First-principles data

Q: What does PET-OMAD-S (machine-learned potential) give for 21H-SiC (under biaxial strain of +1.5% in the (0001) plane)?
A: The energy relative to the unstrained cell is 8.007 meV/atom and the mean in-plane stress, positive in tension is 8.033 GPa.